Simulation summary

* otherwise H-covered Si(110), band of the antisymmetric C-H stretch of CH3 bonded to Si (2 modes per cell) at the reacting site before the step SiH2CH3* → SiH* + CH4(g) (at two bonded surface atoms (Si-SiH2CH3 and Si-H)), 1.3 nm² cell: PBEsol harmonic wavenumber (intensity-weighted mean) 3045 cm-1
* amorphous SiO₂ surface model (OH coverage = 4.1 nm⁻²), loss peak (mostly the O-H stretch of hydrogen-bonded OH bonded to Si) in the infrared difference spectrum (after less before, reacting groups only, field normal to the surface, 20 cm-1 line width) of the step O-H* + SiMe2(NMe2)2 → O-SiMe(NMe2)2* + CH4, 1.5 nm² cell: r2SCAN+rVV10 (remark: such values missed their lab check in r2SCAN+rVV10; one small patch, and a learned potential made the glass; the product may have lower forms) harmonic wavenumber 3604 cm-1